Computed values

Task: estimate the r2SCAN+rVV10 result for the reaction [CH3O]* + Hf(NMe2)4 → NMe2* + [CH3O]Hf(NMe2)3 (Hf(NMe2)4 = tetrakis(dimethylamido)hafnium) at a full inhibitor layer of trimethoxy(propyl)silane (bound by Si(nPr)(OMe)3 → SiC5H13O2* + CH3O*; 1.3 per nm²) on clean C54-TiSi2(001) surface (1.57 nm² surface unit cell) (remark: an unconfirmed saddle; the slab has a lower form).
Answer: reacting Hf–O bond distance at the saddle point 3.03 angstrom, reacting Hf–N bond distance at the saddle point 2.07 angstrom and reacting N–Si bond distance at the saddle point 3.21 angstrom

Task: estimate the r2SCAN+rVV10 result for the reaction [C5H7O2]* + HfCl4 → Cl* + [C5H7O2]HfCl3 at a full inhibitor layer of acetylacetone (enol) (bound by Hacac + NH2* → C5H7O2* + NH3; 3.4 per nm²) on amorphous Si3N4 surface with 4.3 NH2 nm⁻² and 4.3 NH nm⁻² (1.16 nm² surface unit cell) (remark: one patch of a glass that a learned potential made; the slab has a lower form).
Answer: reacting Hf–O bond distance at the saddle point 2.28 angstrom, reacting Cl–Si bond distance at the saddle point 2.40 angstrom, reacting Hf–Cl bond distance at the saddle point 2.57 angstrom and reacting O–Si bond distance at the saddle point 2.25 angstrom

Task: estimate the r2SCAN+rVV10 result for the reaction [C5H7O2]* + HfCp2Cl2 → Cl* + [C5H7O2]Hf(C5H5)2Cl* (HfCp2Cl2 = dichlorobis(cyclopentadienyl)hafnium) at a full inhibitor layer of acetylacetone (enol) (bound by Hacac → C5H7O2* + ½ H2; 2.5 per nm²) on pristine Ru(0001) (1.57 nm² surface unit cell) (remark: an unconfirmed saddle).
Answer: reacting Hf–O bond distance at the saddle point 3.11 angstrom, reacting Hf–Cl bond distance at the saddle point 2.58 angstrom and reacting Cl–Ru bond distance at the saddle point 2.60 angstrom

Q: What does r2SCAN+rVV10 give for the reaction [C4H11OSi]* + Hf(NMe2)4 → NMe2* + [C4H11OSi]Hf(NMe2)3* (Hf(NMe2)4 = tetrakis(dimethylamido)hafnium) at a full inhibitor layer of methoxytrimethylsilane (bound by SiMe3(OMe) → SiC4H11O* + ½ H2; 2.7 per nm²) on pristine W(110) (1.48 nm² surface unit cell) (remark: an unconfirmed saddle)?
A: The reacting Hf–O bond distance at the saddle point is 2.25 angstrom, the reacting Hf–N bond distance at the saddle point is 2.92 angstrom and the reacting N–W bond distance at the saddle point is 3.22 angstrom.

Task: estimate the r2SCAN+rVV10 result for the reaction HfCl4 → HfCl3* + Cl* at a full inhibitor layer of butylamine (bound by BuNH2 + OH* → C4H10N* + H2O; 4.2 per nm²), less one molecule per cell, on amorphous HfO2 with 6.7 OH/nm² (1.19 nm² surface unit cell) (remark: an unconfirmed saddle; one patch of a glass that a learned potential made).
Answer: reacting Hf–O bond distance at the saddle point 2.74 angstrom, shorter active Cl-Hf distance in the transition state 2.60 angstrom and TS Cl···Hf distance, longer reacting contact 2.97 angstrom

Task: estimate the r2SCAN+rVV10 result for the reaction [C2H3O2]* + HfCp(OMe)3 → OMe* + [C2H3O2]Hf(C5H5)(OMe)2 (HfCp(OMe)3 = (cyclopentadienyl)trimethoxohafnium) at a full inhibitor layer of acetic acid (bound by AcOH + OH* → C2H3O2* + H2O; 3.4 per nm²) on amorphous SiO2 with 4.1 OH per nm² (1.45 nm² cell) (remark: one patch of a glass that a learned potential made; the slab has a lower form).
Answer: shorter active Hf-O distance in the transition state 2.08 angstrom, TS Hf···O distance, longer reacting contact 2.84 angstrom, shorter active O-Si distance in the transition state 1.70 angstrom and TS O···Si distance, longer reacting contact 2.01 angstrom

Q: What does r2SCAN+rVV10 give for the reaction Hf(OtBu)4 → Hf(OtBu)3* + OtBu* (Hf(OtBu)4 = tetrakis(tert-butoxo)hafnium) at a full inhibitor layer of 3-hexyne (bound by hexyne → C6H9* + ½ H2; 2.7 per nm²), less one molecule per cell, on pristine Cu(111) (1.48 nm² surface unit cell) (remark: the inhibitors move aside, over an unknown barrier)?
A: The reacting Hf–O bond distance at the saddle point is 3.69 angstrom and the reacting O–Cu bond distance at the saddle point is 1.93 angstrom.